DFT results

compound & space group & functional & result \\
\hline
Zn4FeSc & F-43m & r2SCAN & Re(ε) at 633 nm -2.6; ε2 at 633 nm 22 \\
hcp dysprosium & - & r2SCAN & N(EF) 0.87 per eV per atom \\